We ran ωB97M-V/SMD//B3LYP-D4 with no outer waters on the aqueous [Al(C3H7NO2)(OH)(H2O)4]²⁺ ion (octahedral, singlet, ligand bound by 1 carboxyl O, protonated at amine N; ligand, in any protonation state: β-alaninate) and found that its Al–O(carboxy) WBI is 0.43, its Wiberg index for the aluminum–hydroxide bond is 0.54, its lowest Al–H2O bond order (Wiberg) is 0.33 and its max Wiberg BO for Al–aqua bonds is 0.35.
We ran ωB97M-V/SMD//B3LYP-D4 with no outer waters on [Al(C4H5NO4)(H2O)3]+ in water (octahedral, singlet, ligand bound by 1 amine N and 2 carboxyl O; ligand, in any protonation state: iminodiacetate) and found that its Al–O(carboxy) WBI is 0.45, its Al–N(amine) Wiberg bond index is 0.32, its lowest Al–H2O bond order (Wiberg) is 0.34 and its max Wiberg BO for Al–aqua bonds is 0.38.
When aqueous [Al(C2F3O2)(H2O)5]²⁺ (octahedral, singlet, ligand bound by 1 carboxyl O; ligand, in any protonation state: trifluoroacetate) is calculated with ωB97M-V/SMD//B3LYP-D4 with no outer waters, the Al–O(carboxy) WBI is 0.42, the lowest Al–H2O bond order (Wiberg) is 0.36 and the max Wiberg BO for Al–aqua bonds is 0.39.